DFT results

Formula  Symmetry  Case  Functional  Result
V5Pd  No. 65  at 4.5 GPa  GGA-PBEsol  lowest q = 0 optical phonon frequency ν_opt (minus sign if imaginary) 145.3 cm⁻¹
Cs2K2OAt2  No. 139  -  HSE  lowest q = 0 optical phonon frequency ν_opt (minus sign if imaginary) 27.40 cm⁻¹
SiH3I  No. 31  at 1.5 GPa  rVV10  lowest q = 0 optical phonon frequency ν_opt (minus sign if imaginary) 47.03 cm⁻¹
SnGe5  No. 156  -  DFT-LDA  lowest q = 0 optical phonon frequency ν_opt (minus sign if imaginary) 48.63 cm⁻¹
Be3HgTe4  No. 215  +3% biaxial strain in the (110) plane  GGA-PBEsol  lowest q = 0 optical phonon frequency ν_opt (minus sign if imaginary) 51.25 cm⁻¹
K2InH5  No. 123  -  PET-MAD-S 1.6+D3(BJ) (machine-learned potential)  lowest q = 0 optical phonon frequency ν_opt (minus sign if imaginary) 77.83 cm⁻¹
Nb5Mo3  P4/mmm  +2% biaxial strain in the (100) plane  r²SCAN  lowest q = 0 optical phonon frequency ν_opt (minus sign if imaginary) 35.39 cm⁻¹
ordered Mg0.75Cd0.25Te0.25S0.75  No. 160  +1% uniaxial strain along [11-20], other dimensions held  GGA-PBEsol  lowest q = 0 optical phonon frequency ν_opt (minus sign if imaginary) 60.66 cm⁻¹; relative permittivity ε_r (electronic contribution, averaged over directions) 5.117; long-wavelength index of refraction (isotropic average) 2.262
CaWO4 (calcium tungstate)  No. 88  at 12 GPa  GGA-PBEsol  lowest q = 0 optical phonon frequency ν_opt (minus sign if imaginary) 70.70 cm⁻¹
Ta3Mn  P4/mmm  -  PET-OMat-S (machine-learned potential)  lowest q = 0 optical phonon frequency ν_opt (minus sign if imaginary) 100.5 cm⁻¹
MgY3C  No. 221  +2% uniaxial strain along [110]  HSE  lowest q = 0 optical phonon frequency ν_opt (minus sign if imaginary) 98.86 cm⁻¹
ZnSiAs2 (zinc silicon arsenide)  No. 160  at 4.5 GPa  HSE  lowest q = 0 optical phonon frequency ν_opt (minus sign if imaginary) 60.21 cm⁻¹